Computed values

A Si atom (bonded to 3 C and Te; one of 2 alike) of gaseous bis(trimethylsilyl)tellurium (Te(SiMe3)2) (isolated molecule) was studied in PBEsol ΔSCF on r2SCAN+rVV10 geometries (remark: its lab check passed, but lacked some of these elements), where its Si 2p3/2 BE (vs. E_vac, one-point calibration to experiment) equals 105.92 eV and its ΔBE(Si 2p3/2) vs. gas-phase SiH4 (reference Si bonded to 4 H) equals -1.18 eV.
The reaction SiH4(g) → SiH3* + H* (dissociative adsorption) at the two atoms of one dimer (bare Si and bare Si) on clean Si(001)-2×1 having a lone germanium atom in the subsurface position just under the site (2.36 nm² cell) was studied in transition-state theory on RPBE//r2SCAN+rVV10 (remark: r2SCAN+rVV10 missed its lab check on barriers), where its log₁₀ of the rate of crossing the barrier from the gas, per free site, in s⁻¹, at p = 1 Torr and T = 400 °C equals 0.2, its log₁₀ of the rate of crossing the barrier from the gas, per free site, in s⁻¹, at p = 1 Torr and T = 600 °C equals 0.9, its log₁₀ of the rate of crossing the barrier from the gas, per free site, in s⁻¹, at p = 1 Torr and T = 800 °C equals 1.3 and its log₁₀ of the rate of crossing the barrier from the gas, per free site, in s⁻¹, at p = 1 Torr and T = 1000 °C equals 1.7.
Within HISS, aluminum substituting for indium together with added hydrogen near the amorphous HfO2/amorphous In3GaZn2O8 interface (3.3 Å into the amorphous In3GaZn2O8 from interface 1) (remark: one site in one model; not checked against measurements) is found to have an energy gain on capture of a free H atom (positive if bound) without change of the charge state +1 of 4.87 eV, a H binding energy with EF at midgap of a-In3GaZn2O8 (free-atom reference, positive = bound) of 3.83 eV and an E_bind of H (isolated-atom reference, positive = stable against loss of the atom), EF at the amorphous In3GaZn2O8 CBM of 2.23 eV.
A surface Ni atom (bonded to H and 4 Si, and to Al of the adsorbate; 0.2 Å above the adsorbate-free surface's top heavy atom) beside intact adsorbed AlH3(NMe3) on bare NiSi(010), in the setting Pnma, whose b is the shortest axis (coverage 0.89 per nm²) was studied in RPBE ΔSCF on r2SCAN+rVV10 geometries (remark: its lab check passed, but had no case like this; the thin slab distorts; the surface is metastable, as it has a lower form; at best metastable, as a reacted form is lower), where its ΔBE(Ni 2p3/2) vs. the substrate peak equals -0.28 eV.